Simulation summary

W2MoReSe8 (Pmm2) by PET-OMat-S (machine-learned potential) (remark: doubtful: it includes the strain energy of another functional's geometry) => formation enthalpy -0.48 eV atom⁻¹
monoclinic LaAlTa2O8 (C2, No. 5) by r2SCAN => formation enthalpy -3.23 eV atom⁻¹
LuFe5Al7 (Imm2) by PBE => formation enthalpy -0.40 eV atom⁻¹
tetragonal SnSrTi2O6 (P4/mmm, No. 123) by PW91 (remark: doubtful: it includes the strain energy of another functional's geometry) => formation enthalpy -2.70 eV atom⁻¹
rhombohedral Li3AgCl4 (R-3m, No. 166) by SevenNet-l3i5+D3(BJ) (machine-learned potential) => formation enthalpy -1.59 eV atom⁻¹
orthorhombic ordered Sn0.5Ge0.5O (Cmc2_1, No. 36) by rev-vdW-DF2 => formation enthalpy -1.26 eV atom⁻¹
monoclinic Sb4PO4Cl (C2/m, No. 12) by SevenNet-l3i5 (machine-learned potential) => formation enthalpy -0.91 eV atom⁻¹
CoPdNi (P-3m1) by PBEsol => formation enthalpy 0.10 eV atom⁻¹